First-principles data

compound  space group  system  method  total magnetization of the cell [μB]  largest atomic spin magnetic moment [μB]
Cs2NH5  Cm  neutral H vacancy (site 1 of 4), 32-atom cell  r2SCAN  1  0.035